TaN (tantalum nitride) in P-6m2, WC-type, [2-1-10] tension under a constant hydrostatic pressure of 8 GPa, other stress components relaxed, stress and strain relative to the hydrostatic state by RPBE -> true stress at 1% elongation 5.53 GPa, true stress at 2.5% elongation 13.4 GPa, true stress at 5% elongation 25.3 GPa, true stress at 7.5% elongation 35.2 GPa, true stress at 10% elongation 43.4 GPa, true stress at 12.5% elongation 50.1 GPa
an extra Co atom in amorphous HfSiO4, mean over cells' lowest sites by PBEsol on r2SCAN geometries (remark: not checked against measurements; a learned potential made the glass) -> (+2/+1) CTL above the VBM 1.99 eV
antiparallel bilayer of WSi2N4 sliding from AbBcBbA BaAcAaB to AbBcBbA CbBaBbC stacking, registry given bottom first, anions in caps by DFT-LDA (remark: not checked against measurements; the LDA lacks long-range dispersion) -> interlayer binding energy (in AbBcBbA BaAcAaB stacking) 12.56 meV/Å²
amorphous In-Ga-Zn-O (In:Ga:Zn = 3:1:1), O atom (bonded to 3 In at 2.07 to 2.25 Å), defect-free, melt-quenched sample 4 by HSE06 on r2SCAN geometries (remark: such values missed their lab check; a learned potential made the glass) -> C_Q(¹⁷O) 5.15 MHz
HfO2(-111) (monoclinic, clean surface), ordered monolayer of the alcohol C10H5F17O (R-OH → RO* + H*, R = 1H,1H,2H,2H-perfluorodecyl, H* on a surface anion), molecules packed at 3.44 per nm², 3 to a cell by optB88-vdW on rev-vdW-DF2 geometries (remark: this kind of calculation missed its lab check; such changes were mostly too negative; protons moved, so the layer isn't quite the equation's product) -> work function shift relative to the uncoated surface, from the vacuum potential step in the absence of band bending 0.10 eV
NF3 adsorbed on bare AlN(10-10), coverage 1.08 per nm², intact by r2SCAN+rVV10 (remark: not checked against measurements; at best metastable, as a reacted form is lower in r2SCAN+rVV10) -> Ead (negative values indicate attraction to the surface) -0.54 eV
dehydrated surface of amorphous SiO2 bearing strained, exposed Si centers and 1.4 free OH groups per square nanometer, butanethiol adsorbed, cell footprint 1.45 nm² by transition-state theory on rev-vdW-DF2//r2SCAN+rVV10 (remark: not checked against measurements; one patch of a glass that a learned potential made; the slab has a lower form) -> Arrhenius activation energy for molecular desorption (250 °C) 1.00 eV, log10 k_des (k_des in s⁻¹) for desorption of the intact molecule at 150 °C 6.2, log10 k_des (k_des in s⁻¹) for desorption of the intact molecule at 250 °C 8.5, log10 k_des (k_des in s⁻¹) for desorption of the intact molecule at 350 °C 10.1, log10 k_des (k_des in s⁻¹) for desorption of the intact molecule at 450 °C 11.2
the reaction CH2NH* → CH2* + NH* on Rh(111) by r2SCAN+rVV10//rev-vdW-DF2 (remark: the same calculation in rev-vdW-DF2 missed its lab check; the slab's lower magnetic state isn't used) -> reaction barrier measured from the adsorbed reactant 1.36 eV, ETS relative to the gas-phase reactant -0.60 eV
Cl occupying the oxygen site in a-InGaZnO4 cooled from the melt at 3 K/ps, O site, original bond lengths Ga–O 1.88 Å, Zn–O 2.02 and 2.10 Å, In–O 2.29 Å by DFT (r2SCAN) (remark: a learned potential made the glass; not checked against measurements; one site in one model; includes a lasting rearrangement of the glass) -> (+1/-1) CTL below the CBM -1.13 eV
amorphous In-Ga-Zn-O (In:Ga:Zn = 1:4:1), Ga atom (bonded to 4 O at 1.81 to 1.85 Å), defect-free, melt-quenched sample 2 by LAK on r2SCAN geometries (remark: such values missed their lab check; a learned potential made the glass) -> gallium-71 quadrupolar coupling C_Q 14.9 MHz
gas-phase DEA channel RuBr2(CO)2 + e⁻ → RuBr2(CO)⁻ + CO by PBE0-D3(BJ)//ωB97X-D3(BJ) (remark: not checked against measurements) -> reaction threshold energy from thermochemistry at 0 K -1.34 eV
gaseous Ir(O)H2, name: dihydridooxoiridium by ωB97M-V//ωB97X-D3(BJ) -> spin multiplicity of the ground state 2
Pb-doped rutile TiO2 with 2 Pb replacing Ti and 2 O vacancies per 8 formula units, single-domain Cm phase, lowest-energy configuration sampled, clamped at its stress-free lattice, 0 K, parent rutile axes ordered a ≤ b by r2SCAN+rVV10 with PBEsol's Born charges and ε∞ (remark: this method missed its lab check; the rutile cell is probably only metastable; the rutile cell is partly reconstructed; the cell is polar, so this may be a frozen ferroelectric's response; undoped rutile TiO2 comes out much too soft) -> lowest principal static k-value 37.3, middle eigenvalue of the static dielectric tensor 54.7, maximum principal static relative permittivity 67.7
transition state of the first step in aqueous-phase Si-O cleavage of the SiO2 model compound Si(OH)3-OSi(OH)3 by H2O, 1 further explicit water, in pure water, associative path; at this point: Si-O forms by B3LYP-D4/C-PCM -> Si–O(leaving group) distance 1.643 Å, magnitude of the imaginary wavenumber 137 cm⁻¹, bond-forming Si–O distance 2.290 Å, angle θ between the incipient bond and the bond to the leaving group (LG) 79 °
isolated neutral Cr–Ge atom pair, pair potential normalized to the Coulomb repulsion of the bare nuclei, lowest electronic state obtained by scalar-relativistic r2SCAN (remark: not checked against measurements) -> φ(r = 0.6 Å) 0.0369, φ(r = 0.7 Å) 0.0256, φ(r = 0.8 Å) 0.0182, φ(r = 0.9 Å) 0.0129, φ(r = 1 Å) 0.00908, φ(r = 1.1 Å) 0.00631
vacant O site near the interface of orthorhombic-phase Hf0.5Zr0.5O2(100) on amorphous Al2O3, 0.0 Å into the amorphous Al2O3 from interface 1, total charge 0, reaction: among the atoms of the O vacancy + H2, a step that breaks Al-H and Al-H and forms Zr-H and Hf-H by HISS + transition-state theory with a kT/h prefactor (remark: one path at one site in one model; a more direct path may be much lower; a higher saddle may be missing; more than one step, with one saddle converged; the products have a lower arrangement; not checked against measurements) -> log10(k_rev/s⁻¹) with zero-point energy correction at 125 °C 0.6, log10(k_rev/s⁻¹) with zero-point energy correction at 400 °C 5.9